First-principles data

LAK on r²SCAN geometries run on amorphous 1:2:1 indium-gallium-zinc oxide, Ga atom (bonded to 5 O; to 4 O without the defect; 3.94 Å from the defect) at an O vacancy (charge +2; the missing O was bonded to 1 In and 2 Ga; nearest metals In at 1.8 Å, Ga at 2.1 Å, Ga at 2.9 Å, Zn at 3.2 Å and Ga at 3.3 Å) (remark: such values missed their lab check; a learned potential made the glass) finished: ⁷¹Ga C_Q = -35.4 MHz
r²SCAN+rVV10 run on bare Ru(0001), O atom (in O3Ru; bonded to Ru) of the adsorbed product of the step RuO4 → RuO3* + O*, coverage 0.99 per nm² (remark: the product may have lower forms) finished: length of the O–Ru bond = 1.67 Å, height above the topmost non-hydrogen atom of the adsorbate-free surface = 3.4 Å
RPBE ΔSCF on r²SCAN+rVV10 geometries run on bare TiN(100), S atom (bonded to H and C, and to Ti of the surface) of intact adsorbed EtSH, coverage 0.86 per nm² (remark: its lab check passed, but had no case like this) finished: binding energy of the S 2p3/2 photoemission line (zero at the Fermi level, calibrated using one measured line) = 164.24 eV
r²SCAN+rVV10 run on otherwise adsorbate-free Si(001)-2×1 at −3.0% in-plane strain, reaction SiH2Cl* → SiHCl* + H* (decomposition of an adsorbed fragment; the group's H moves to a surface Si atom that is two bonds from its site, and its Si atom bonds to a surface Si atom that is two bonds from its site) at the two atoms of one dimer (Si-SiH2Cl and Si-Cl), 2.22 nm² supercell (remark: this method missed its lab check on barriers; a state with two lone dangling bonds may have a lower, spin-polarized form; the saddle may be that of another motion) finished: reaction barrier = 1.10 eV, reverse activation energy = 1.87 eV
r²SCAN+rVV10 run on single Ga atom on S-deficient freestanding monolayer 1T-PtS2, one S atom removed from the top surface, at the site with the largest binding energy (remark: a lower state that displaces an atom of the sheet isn't counted) finished: z − z_mid, with z_mid the mid-plane of the sheet = 1.12 Å, net atomic charge of Ga from Bader analysis = 0.87 e, Hirshfeld magnetic moment of Ga = 0.08 μB, total magnetization = 1 μB, shortest Ga-Pt distance = 2.34 Å
PBE0-D3(BJ) run on the gas-phase reaction GeCl3(NH2) → GeCl3 + NH2 (remark: not checked against measurements) finished: BDE at 298 K = 336.6 kJ mol⁻¹, reaction entropy at a temperature of 298 K and a pressure of 1 bar = 157 J/(mol K)
PBE0-D3(BJ)//ωB97X-D3(BJ) run on the gas-phase ion-pair formation e⁻ + Te(iPr)F → Te(iPr)⁺ + F⁻ + e⁻ (remark: not checked against measurements) finished: E_th (thermochemical, 0 K) = 8.30 eV
r²SCAN run on amorphous 3:1:2 indium-gallium-zinc oxide, O atom (bonded to 2 In and 2 Zn at 1.95 to 2.17 Å), quenched, defect-free, sample ID 7 (remark: such values missed their lab check; a learned potential made the glass) finished: ¹⁷O quadrupolar coupling constant C_Q = 1.54 MHz, quadrupole asymmetry parameter η = 0.26